When Sn2CdAs2 (I41/amd) is calculated with r2SCAN+rVV10, the V/N is 30 Å³ per atom. We ran DFT (r2SCAN) on CuAsS2 (Pnma) and found that its enthalpy of formation is -0.2 eV per atom. When Cs3P7 (P41) is calculated with DFT (r2SCAN), the maximum zone-center phonon frequency without the nonanalytic correction is 485 1/cm, the absolute Raman efficiency of the dominant line in the 700–1400 cm⁻¹ window is 0.0 10⁻⁹ per cm and steradian and the total Raman scattering efficiency in the 700–1400 cm⁻¹ range (excluding LO modes) is 0.0 10⁻⁹ per cm and steradian. When TiMnSr4O8 (Cmmm) is calculated with r2SCAN+U, the modulus of elasticity in shear is 84 GPa and the Young's modulus is 210 GPa. When W3Bi17O34 (P1) is calculated with HSE06, on the structure from r2SCAN+U+rVV10, of the electrons alone, at long wavelengths, the refractive index anisotropy (Δn) is 0.079 and the real part of the refractive index is 2.331. We ran r2SCAN+U on Co2P3O10 (P-1) (remark: without scattering by spins) and found that its a-axis lattice thermal conductivity κ_lat at room temperature (r2SCAN+U, phonon BTE) is 1.13 W/(m·K), its lattice thermal conductivity along the b axis at room temperature (BTE, r2SCAN+U) is 1.09 W/(m·K), its r²SCAN+U Boltzmann transport lattice thermal conductivity κ_lat along [001] at room temperature is 1.32 W/(m·K), its lattice thermal conductivity along the most conductive direction at room temperature (BTE, r2SCAN+U) is 1.60 W/(m·K) and its average lattice thermal conductivity of the isotopically pure crystal at room temperature (BTE, r2SCAN+U) is 1.25 W/(m·K). When four-layer Aurivillius Ti4Bi4SrO15(110) (Cmc21) is calculated with DFT (r2SCAN), the surface energy γ is 0.9 J m⁻². We ran an independent-particle absorption spectrum (r2SCAN, shifted to HSE06's gap) on orthorhombic Ca2Si (remark: 0.56 eV above the gap) and found that its photon energy at which the absorption coefficient reaches 1 μm⁻¹ is 1.11 eV. We ran DFT (r2SCAN) on Mn2Ni5Ge (Pbam) and found that its intermediate-to-maximum principal plasma frequency ratio is 0.89, its flat-surface absorptance averaged over the solar spectrum is 39 %, its light transmittance τv of a layer of thickness 10 nm under daylight illumination is 20 %, its LSPR quality factor −ε′/ε″ (λ = 633 nm) is 0.14, its R at 633 nm is 60 % and its variation of reflectance R with polarisation at 633 nm is 5 points. We ran hybrid DFT (HSE06) on Sr6FeC2N7 (P21212) and found that its calculated band-gap energy is 1.7 eV. We ran an index that was given by hand on Cd2Hg2MgTe5 (I-4m2) (gap: HSE06, wavelength: 193, period: 100, width: 30, height: 150) (remark: with an index that was given by hand) and found that its polarization contrast ratio of the wire grid at a wavelength of 193 nm is 19.1 dB, its wire grid polariser transmission at 193 nm is 28 %, its film n at 193 nm is 1.56 and its 193 nm k value of the film is 1.86. We ran DFT (r2SCAN) on ZnLaCsTe3 (Cmcm) and found that its largest eigenvalue of κ_lat (r2SCAN, phonon BTE, T = 300 K) is 1.15 W/(m·K) and its increase in κL from natural abundance to isotopically pure at room temperature in r2SCAN is 0.5 %. We ran DFT (r2SCAN) on TiLi8O6 (P63cm) and found that its bulk elastic modulus is 79 GPa. We ran DFT (r2SCAN) on the (010) surface of LiScGeO4 (Pnma) (remark: may be polar) and found that its surface energy γ is 1.4 J m⁻². When RhGeS (P21/c) is calculated with hybrid DFT (HSE06), the calculated band-gap energy is 0.2 eV. We ran DFT (r2SCAN) on Cd2ZnTe2Se (Cmc21) and found that its enthalpy of formation is -0.6 eV per atom. When hexagonal MgB2(10-11) is calculated with DFT-PBEsol, the WF is 3.7 eV. We ran derived from AMSET without the carriers' screening of phonons (r2SCAN's bands fitted to HSE06's, with spin-orbit coupling), and from the phonons' Boltzmann equation (r2SCAN+rVV10) on NaCl-type SrTe and found that its figure of merit zT at 900 K and optimal electron doping, with κl scaled from its 300 K value is 0.314. We ran Boltzmann equation in r2SCAN on Ag2GeO3 (P212121) and found that its r2SCAN BTE coherent share of κ_lat at room temperature is 27.77 %, its r2SCAN anisotropy ratio (max/min) of the lattice thermal conductivity κL at room temperature is 1.38, its smallest principal value of the lattice thermal conductivity tensor at room temperature calculated with the r²SCAN functional is 1.15 W/(m·K), its mean relative phonon linewidth at room temperature (r2SCAN) is 4.2 % and its κl,avg (300 K, phonon BTE, r2SCAN) is 1.38 W/(m·K). When Y2Ge (P-62m) is calculated with r2SCAN+rVV10, the largest atomic magnetic moment is 0.49 μ_B, the spontaneous magnetization is 0.30 T, the absolute value of the spin polarization at EF is 78 % and the min(E_non-FM) − EFM is 36 meV per magnetic atom. We ran hybrid DFT (HSE06) on Al2Ca3O6 (R-3c) and found that its calculated band-gap energy is 5.2 eV. When CrSr3Se5 (P63/mcm) is calculated with r2SCAN, for the best-conducting or the mean polarisation, the photon energy at which the interband ε2 reaches 1 for the best-conducting or the mean polarization is 0.71 eV and the first plasmon energy Ep (best-conducting or mean polarisation) is 1.57 eV. We ran HSE06+D3 on MgCN2 (R-3m) and found that its net spin moment is 0.0 μB/atom. We ran DFT (r2SCAN) on Co3Fe2Mn (P-3m1) and found that its width of the hyperbolic energy window is 0.00 eV, its chroma C* is 2, its color coordinate L* is 79, its colour coordinate a* is 2, its CIELAB b* is 0.0 and its minimum ħω_p over polarizations is 4.20 eV. When CdCa3O4 (Cmmm) is calculated with hybrid DFT (HSE06), the calculated minimum direct band gap is 4.48 eV, the calculated Eg^SOC is 4.19 eV, the density is 4.54 g/cm³ and the signed distance to the hull of all other phases (positive above) is 2 meV atom⁻¹. When Hf4C3N (R-3m) is calculated with DFT (r2SCAN), the r2SCAN electron-phonon resistivity at room temperature in the lowest-resistivity direction is 11.28 uOhm cm, the resistivity anisotropy ρ_max/ρ_min (r2SCAN) is 1.91, the phonon-limited resistivity at 77 K from the Ziman formula (r2SCAN) is 1.18 uOhm cm, the r2SCAN phonon-limited TCR at room temperature is 0.489 % per K, the r2SCAN Drude scattering time τ at room temperature is 16.5 fs and the plasma energy ħω_p (r2SCAN) is 4.70 eV. We ran r2SCAN, from the optical spectrum on ZnLa4Te3 (Cmmm) and found that its Drude plasma frequency is 2.02 eV. We ran DD-r2SCANH with spin-orbit coupling on TiZrPb2O6 (Fm-3m) and found that its DD-r²SCANH Eg(min. direct) − Eg(fundamental) is 0.00 eV. When ZrY8N6(0001) (R-3) is calculated with DFT (r2SCAN), the surface energy γ is 1.2 J m⁻². When the (001) surface of Hf4N5 (I4/m) is calculated with DFT (r2SCAN), the WF is 2.8 eV. When BiAlTeO6 (P312) is calculated with DFT (r2SCAN), the lattice contribution to the thermal conductivity along a at room temperature (Boltzmann transport, r2SCAN functional) is 7.34 W/(m·K), the BTE-calculated b-direction phonon thermal conductivity κph at room temperature in r2SCAN is 7.34 W/(m·K), the r2SCAN BTE lattice thermal conductivity along c at room temperature is 5.34 W/(m·K), the r2SCAN BTE mean free path Λ50 at 50% thermal conductivity accumulation at room temperature is 22.1 nm, the κL (avg., isotopically pure, 300 K, r2SCAN-BTE) is 6.71 W/(m·K) and the four-phonon scattering rate of heat-carrying phonons normalized to their total rate at room temperature (Boltzmann equation, r2SCAN functional) is 7.1 %. We ran linear response in r2SCAN on Rh5Ti4Ca (P4/mmm) and found that its electron-phonon coupling strength from r²SCAN with any correction for spin-orbit interaction is 1.28.